Simulation summary

HfZr3N4 in No. 65 / WC / density of states within about 0.4 eV of the Fermi level: 0.329 states/eV per atom